Calculated properties

r2SCAN+rVV10//rev-vdW-DF2 gives HI* dissociation into H* and I* on F-covered Mo(110) (10.7 F atoms nm⁻²) (1.12 nm² surface supercell) (remark: the same calculation in rev-vdW-DF2 missed its lab check on clean surfaces' barriers; the layer has a lower arrangement that the search missed; the layer rearranges into a higher form than its reference, and a lower one may exist; any barrier to entering the layer is left out; the saddle is mainly another motion than the bond's breaking) a saddle-point energy with respect to the gaseous reactant of -0.59 eV. r2SCAN+rVV10//rev-vdW-DF2 predicts that the reaction Ru(C6H6)(tmm)* → Ru(cyclo[CCHCHCHCHCH])(tmm)* + H* on Ru(0001) precovered with 7.5 CO per nm² (1.59 nm² cell, tmm: trimethylenemethane) (remark: the same calculation in rev-vdW-DF2 missed its lab check on clean surfaces' barriers; any barrier to entering the layer is left out) has a saddle-point energy with respect to the gaseous reactant of -1.28 eV. r2SCAN+rVV10//rev-vdW-DF2 predicts that the reaction Co(tmeda)Cl2* → Co(CH3N(CH3)CH2CHN(CH3)CH3)Cl2* + H* on Si-terminated CoSi2(111) precovered with 8.1 Cl per nm² (1.49 nm² cell, tmeda: tetramethylethylenediamine) (remark: the same calculation in rev-vdW-DF2 missed its lab check on clean surfaces' barriers; the barrier may be far too high, as the path may not begin at the reactant's lowest pose; the surface itself rearranges) has a saddle-point energy with respect to the gaseous reactant of 1.54 eV.